DFT results

ZrCl4/a-Si2N2O (surface groups per nm²: 1.7 NH2, 3.4 OH, 3.4 NH), 0.85 intact molecules per nm² / r2SCAN+rVV10 (remark: one small patch, and a learned potential made the glass; the surface is metastable, as it has a lower form) / shortest bond from adsorbate Zr to surface N 2.42 Å / shortest hydrogen bond (O-H···Cl, from the surface's H to the acceptor) 2.28 Å / largest change in Zr-Cl bond length on adsorption 0.130 Å
formation of MoO(OH)I3 from MoO2I2 and HI via gas-phase addition / ωB97X-D3(BJ) / Hirshfeld charge on the Mo in the product 0.70 e
ordered In0.125Al0.875N in Cm, Cr_Al defect, atomically ordered alloy, substitution at the 4b Wyckoff site, 4 neighbouring N atoms, average site–N distance 1.89 Å / HSE06 hybrid DFT / distance from the Cr atom to its nearest neighbour, N (charge -1) 2.04 Å / displacement of the Cr atom from the lattice site (charge -1) 0.11 Å
bare Si(100) p(2×2) surface with tilted dimers, Al atom (bonded to 3 Cl, and to Si of the surface) of intact adsorbed AlCl3, adsorbate coverage of 0.85 per nm² / r2SCAN ΔSCF on r2SCAN+rVV10 geometries (remark: not checked against measurements) / core-level Al 2p3/2 binding-energy shift (relative to Al bonded to 3 Cl in gaseous AlCl3) -2.65 eV / initial-state part of the Al 2p3/2 shift (relative to Al bonded to 3 Cl in gaseous AlCl3) -0.22 eV / final-state (screening) part of the Al 2p3/2 shift (relative to Al bonded to 3 Cl in gaseous AlCl3) -2.43 eV
ZrO2 in Pca21, interstitial N / DD-RSH-CAM (remark: a lower state may be missing; this method missed its lab check on levels) / emission width at 300 K (hole capture at charge -1) 0.81 eV
zinc-blende CdTe in F-43m, interstitial H, in its lowest form at each charge / HSE06 hybrid DFT (remark: not checked against measurements) / change in formation energy at a hydrostatic volume change of -1.5% (charge +1, Fermi level at the valence band top) 84 meV / change in formation energy at a hydrostatic volume change of +1.5% (charge +1, Fermi level at the valence band top) -82 meV / change in formation energy at -2% biaxial strain in the (001) plane in the most favourable orientation (charge +1, Fermi level at the valence band top) 122 meV / change in formation energy at +2% biaxial strain in the (001) plane in the most favourable orientation (charge +1, Fermi level at the valence band top) 6 meV / change in formation energy at -1% strain under uniaxial stress along [110] in the most favourable orientation (charge +1, Fermi level at the valence band top) 54 meV / change in formation energy at +1% strain under uniaxial stress along [110] in the most favourable orientation (charge +1, Fermi level at the valence band top) -2 meV
HfF4(100), reaction Hf* + 4 F* + HCl(g) → Hf vacancy + HfF3Cl(g) + HF(g) at a top Hf atom (originally bonded to 6 F), 1.52 nm² cell / RPBE//r2SCAN+rVV10 (remark: r2SCAN+rVV10 missed its lab check on which materials etch) / overall reaction energy per atom removed 1.01 eV
bare Cu(111), ordered monolayer of the carboxylic acid C13H10O2 (R-COOH → RCOO* + ½ H2, R = biphenyl-4-yl), 4.55 molecules per nm², 2 per cell / r2SCAN+rVV10 on rev-vdW-DF2 geometries (remark: not checked against measurements) / reaction energy per molecule (from the uncoated surface and the gas, negative if favourable) -1.51 eV / work function of the uncoated surface 4.96 eV
the third transition state in the aqueous cleavage of the Si-Ge bond of Si(GeH3)3-GeH3 (a cluster model of SiGe) by OH⁻, 3 further explicit waters, etchant at 1 mol/L, associative path; at this point: H transfer / ωB97M-V/SMD//B3LYP-D4 / intrinsic atomic orbital charge on the central Si 0.64 e / intrinsic atomic orbital charge on the leaving Ge -0.10 e
dissociation of adsorbed SiHCl into adsorbed SiH and Cl on Co(0001) / optB88-vdW//rev-vdW-DF2 (remark: the same calculation in rev-vdW-DF2 missed its lab check) / activation barrier from the adsorbed reactant 0.08 eV
gas-phase EI fragmentation GeOBr2 + e⁻ → [GeBr2]⁺ + O + 2e⁻ / CCSD(T)//ωB97X-D3(BJ) (remark: not checked against measurements) / thermochemical threshold energy at 0 K 13.17 eV
aqueous-phase hydrolysis of the Ge-Si linkage by water in the GeH(GeH3)2-SiH3 cluster representing SiGe, model with 3 extra explicit waters, reacting directly in pure water without forming an adduct / ωB97M-V/C-PCM//B3LYP-D4 (remark: this method missed its lab check) / Gibbs energy of the reactant complex relative to the separated reactants (25 °C) 34.1 kJ/mol / Gibbs energy of the first transition state relative to the separated reactants (Ge-O forms and Ge-Si breaks, 25 °C) 218.9 kJ/mol / Gibbs energy of the intermediate relative to the separated reactants (with the bond broken and a new group on the center, 25 °C) 210.8 kJ/mol / Gibbs energy of the product complex relative to the separated reactants (25 °C) 42.8 kJ/mol
gas-phase reaction Al(CH3O)(CH3)2 → AlH(CH3)2 + HCHO / CCSD(T)//PBE0-D3(BJ) (remark: the same calculation in ωB97M-V missed its lab check) / reaction enthalpy at 298 K 224.8 kJ/mol
amorphous In-Ga-Zn-O (In:Ga:Zn = 4:2:3), H atom (neighbours In at 1.79 Å (which has 5 O), In at 2.13 Å (3 O), In at 2.30 Å (6 O); nearest O at 2.56 and 2.64 Å) at an O vacancy holding one H (charge -1; as H on metal; the missing O was bonded to 3 In; nearest metals In at 1.7 Å, In at 2.1 Å, In at 2.3 Å, Ga at 3.0 Å and Zn at 3.1 Å) / HSE06 on r2SCAN geometries (remark: such values missed their lab check, which had only other elements; a learned potential made the glass; it may ionize in a larger cell; metals trap two of the electrons, and in HSE06 such forms are almost never as stable as charge +1) / quadrupole coupling C_Q of ²H 0.057 MHz / field-gradient asymmetry η 0.36
wurtzite ZnO containing 16.7 at.% magnesium relative to total cations, (0001) film, -3% biaxial strain, one Zn40Mg8O48 SQS / DFT-LDA (remark: the same calculation in HSE06 missed its lab check) / computed band gap (counting any defect levels) 1.16 eV
amorphous In-Ga-Zn-O (In:Ga:Zn = 2:2:1), In atom (bonded to 6 O; 3.80 Å from the defect) at interstitial H (charge -1; as H on metal; nearest metals In at 1.9 Å, In at 2.0 Å, In at 2.8 Å, In at 3.1 Å and In at 3.4 Å) / r2SCAN meta-GGA (remark: not checked against measurements; a learned potential made the glass; usually not the lowest form at this charge; without the cell's charged background, about 0.2 eV higher per unit of positive charge; with the core hole its sign may differ) / initial-state In 1s binding-energy shift (relative to its element's mean in the defect-free film) -0.53 eV / initial-state In 1s binding-energy shift (relative to the same atom without the defect) 0.14 eV